Calculated properties

fifth intermediate in the aqueous cleavage of the Ge-O bond of GeF3-OSi(OH)3 (a cluster model of a silicate of Ge) by OH⁻, 3 further explicit waters, etchant at 1 mol/L, associative path; at this point: adduct
functional: B3LYP-D4/C-PCM
length of the Ge–O bond to the leaving group: 2.136 Å

third intermediate in the aqueous cleavage of the Ge-O bond of Ge(OH)F2-OSiH3 (a cluster model of SiGe's oxide) by acid hydrolysis with H3O⁺, 3 further explicit waters, etchant at 1 mol/L, associative path; at this point: adduct
functional: B3LYP-D4/C-PCM
length of the Ge–O bond to the leaving group: 1.994 Å

second transition state in the aqueous cleavage of the Ge-O bond of Ge(OH)F2-OSiH3 (a cluster model of SiGe's oxide) by HCl, 3 further explicit waters, etchant at 1 mol/L, its parts already together, associative path; at this point: Ge-O forms and H transfer
functional: B3LYP-D4/C-PCM
length of the Ge–O bond to the leaving group: 1.793 Å
magnitude of the unstable-mode frequency: 42 1/cm
r(Ge–O, forming): 3.400 Å
angle θ between the incipient bond and the bond to the leaving group (LG): 70 °

third transition state in the aqueous cleavage of the Ge-O bond of GeF3-OSi(OH)3 (a cluster model of a silicate of Ge) by acid hydrolysis with H3O⁺, 3 further explicit waters, etchant at 1 mol/L, associative path; at this point: H transfer
functional: B3LYP-D4/C-PCM
length of the Ge–O bond to the leaving group: 1.935 Å
magnitude of the unstable-mode frequency: 362 1/cm

the fourth transition state in the aqueous cleavage of the Ge-O bond of Ge(OH)3-OGe(OH)3 (a cluster model of GeO2) by oxalic acid, 3 further explicit waters, etchant at 1 mol/L, associative path; at this point: H transfer
functional: B3LYP-D4/C-PCM
length of the Ge–O bond to the leaving group: 1.886 Å
magnitude of the unstable-mode frequency: 220 1/cm

the first intermediate in the aqueous cleavage of the Ge-O bond of GeF3-OSi(OH)3 (a cluster model of a silicate of Ge) by H2O2 (keeping its O-O bond), 3 further explicit waters, etchant at 1 mol/L, associative path; at this point: adduct
functional: B3LYP-D4/C-PCM
length of the Ge–O bond to the leaving group: 1.754 Å